Computed values

MgZn7Se8 [F-43m, #216], Ge dopant on a Zn site, ordered compound, not a random alloy, Wyckoff site 4b, 4 × Se at d_avg = 2.47 Å by HSE06 → distance from the Ge atom to its nearest neighbour, Se (charge +2) 2.40 Å, displacement of the Ge atom from the lattice site (charge +2) 0.01 Å, distance from the Ge atom to its nearest neighbour, Se (charge +1) 2.52 Å, displacement of the Ge atom from the lattice site (charge +1) 0.01 Å
orthorhombic Sb2Se3 [Pnma, #62], Ge dopant on a Se site, Wyckoff 4c, CN = 3 (Sb), d_avg = 2.87 Å by HSE06 → distance from the Ge atom to its nearest neighbour, Se (charge +4) 2.49 Å, displacement of the Ge atom from the lattice site (charge +4) 1.78 Å, distance from the Ge atom to its nearest neighbour, Se (charge +2) 2.41 Å, displacement of the Ge atom from the lattice site (charge +2) 0.58 Å, distance from the Ge atom to its nearest neighbour, Se (charge 0) 2.57 Å, displacement of the Ge atom from the lattice site (charge 0) 0.72 Å